formula; symmetry; system; method; remark; result
CsSmO2; R-3m; on the lattice of RbSmO2; GGA-PBEsol; -; "density of states within about 0.2 eV of the Fermi level 1.530 states/eV per atom; mean Fermi velocity 0.572 10⁵ m/s; spin polarisation near the Fermi level 100 %; largest spin moment on one atom 5.025 μB"
dizirconium silicide (Zr2Si); #140; uniaxial strain ∥ [110]: +2.4%, transverse dimensions constant; rVV10; -; density of states within about 0.2 eV of the Fermi level 0.517 states/eV per atom
V2NbGe6; #21; (010)-plane biaxial strain: -1.5%; GGA-PBEsol; -; "density of states within about 0.2 eV of the Fermi level 0.543 states/eV per atom; energy relative to the unstrained cell 8.225 meV/atom; mean in-plane stress, positive in tension -5.964 GPa"
MoTaAsP; #44; uniaxial strain ε = +1.5% along [100]; GGA-PBEsol; -; "density of states within about 0.2 eV of the Fermi level 0.381 states/eV per atom; mean Fermi velocity 4.861 10⁵ m/s; energy relative to the unstrained cell 2.933 meV/atom; uniaxial stress, positive in tension 3.997 GPa"
IrFe3; #123; -; BEEF-vdW; -; "density of states within about 0.2 eV of the Fermi level 0.588 states/eV per atom; mean Fermi velocity 3.564 10⁵ m/s; spin polarisation near the Fermi level -21.06 %; shear modulus (Hill average) 91.93 GPa; Young's modulus (Hill average) 238.2 GPa; elastic constant C11 333.9 GPa"
BF2; #136; -; rev-vdW-DF2; doubtful: two programs disagree under rev-vdW-DF2; density of states within about 0.2 eV of the Fermi level 0.764 states/eV per atom
Ga3InCo4La2; #115; uniaxial strain ∥ [001]: +1%, transverse dimensions constant; TASK; -; density of states within about 0.2 eV of the Fermi level 0.565 states/eV per atom
Ba3GeAlSn2; #44; -; r²SCAN+D3(BJ)-ATM+SOC; -; density of states within about 0.2 eV of the Fermi level 0.463 states/eV per atom
Ta4NbFe; C2/m; -; r²SCAN; -; "density of states within about 0.2 eV of the Fermi level 0.846 states/eV per atom; spin polarisation near the Fermi level -5.04 %; largest spin moment on one atom 1.625 μB"
GaCuAu2; #123; -; WC; -; "density of states within about 0.2 eV of the Fermi level 0.274 states/eV per atom; mean Fermi velocity 11.13 10⁵ m/s"
AgPt2PdO6; #65; -; SCAN; -; density of states within about 0.2 eV of the Fermi level 0.378 states/eV per atom
AlCu2Ti; #225; (111)-plane biaxial strain: +2.4%; HSE; -; "density of states within about 0.2 eV of the Fermi level 0.326 states/eV per atom; mean Fermi velocity 6.802 10⁵ m/s"
Pd3Pt2Fe3; #115; -; GGA-PBEsol; -; "density of states within about 0.2 eV of the Fermi level 0.923 states/eV per atom; spin polarisation near the Fermi level -48.17 %; largest spin moment on one atom 3.013 μB"
Rh2YGeP; #107; -; r²SCAN; -; density of states within about 0.2 eV of the Fermi level 0.534 states/eV per atom
CuAu3Sc4; #123; (001)-plane biaxial strain: +1.5%; r²SCAN; -; "density of states within about 0.2 eV of the Fermi level 0.658 states/eV per atom; mean in-plane stress, positive in tension 2.287 GPa"
Co6WTi; #225; -; TPSS; -; density of states within about 0.2 eV of the Fermi level 0.824 states/eV per atom
NbTiGe2Si2; #5; uniaxial strain ∥ [010]: -2.4%, transverse dimensions constant; GGA-PBEsol; -; "density of states within about 0.2 eV of the Fermi level 0.270 states/eV per atom; energy relative to the unstrained cell 8.915 meV/atom; uniaxial stress, positive in tension -7.936 GPa"
ScMn2Ge4; I4/mmm; -; HISS; -; "density of states within about 0.2 eV of the Fermi level 0.370 states/eV per atom; spin polarisation near the Fermi level -28.83 %; largest spin moment on one atom 4.301 μB"
Sn2NiAg5; #160; -; MS-PBEl; -; density of states within about 0.2 eV of the Fermi level 0.344 states/eV per atom
AlFeSi2; #63; uniaxial strain ∥ [001]: +4.5%, transverse dimensions constant; vdW-DF3-opt2; -; density of states within about 0.2 eV of the Fermi level 0.387 states/eV per atom
Ni3AuInBi; P-6m2; on the lattice of Ni3CuInBi; HISS+SOC; -; density of states within about 0.2 eV of the Fermi level 0.289 states/eV per atom
Cu7Sn; Fm-3m; -; HSE; -; density of states within about 0.2 eV of the Fermi level 0.211 states/eV per atom
A15 triniobium aluminide; #223; uniaxial strain ε = -1% along [001]; rVV10; -; density of states within about 0.2 eV of the Fermi level 1.506 states/eV per atom
Hg6Mg2Sr; #71; at the lattice parameters of SrMg2Zn6; GGA-PBEsol; -; density of states within about 0.2 eV of the Fermi level 0.362 states/eV per atom
Mo4Hf5; #164; -; r²SCAN; -; "density of states within about 0.2 eV of the Fermi level 1.020 states/eV per atom; shear modulus (Hill average) 53.04 GPa; Young's modulus (Hill average) 142.2 GPa; elastic constant C11 219.0 GPa; elastic constant C12 112.4 GPa; elastic constant C13 107.7 GPa"
YCa2Se3; #164; -; HSE; -; "density of states within about 0.2 eV of the Fermi level 0.217 states/eV per atom; shear modulus (Hill average) 39.80 GPa; Young's modulus (Hill average) 97.95 GPa; elastic constant C11 111.1 GPa; elastic constant C12 30.19 GPa; elastic constant C13 40.35 GPa"
niobium diphosphide (NbP2); #191; -; MS-B86bl; -; "density of states within about 0.2 eV of the Fermi level 0.677 states/eV per atom; mean Fermi velocity 6.275 10⁵ m/s"
Pt3Ni3GeSi2; I-4m2; at 8 GPa; r²SCAN; -; density of states within about 0.2 eV of the Fermi level 0.305 states/eV per atom
AlNiCoNb; #216; (001)-plane biaxial strain: -0.5%; PBEsol+SOC; -; "density of states within about 0.2 eV of the Fermi level 1.010 states/eV per atom; largest spin moment on one atom 0.453 μB; largest orbital moment on one atom, in size 0.023 μB"
A15 AuV3; #223; uniaxial strain ∥ [001]: +1%, transverse dimensions constant; GGA-PBEsol; -; "density of states within about 0.2 eV of the Fermi level 1.773 states/eV per atom; energy relative to the unstrained cell 1.462 meV/atom; uniaxial stress, positive in tension 3.591 GPa"
Ir2Mo2Si3Ge; P4mm; -; BEEF-vdW; -; density of states within about 0.2 eV of the Fermi level 0.682 states/eV per atom
SnInCa; #194; at 2 GPa; WC; -; density of states within about 0.2 eV of the Fermi level 0.341 states/eV per atom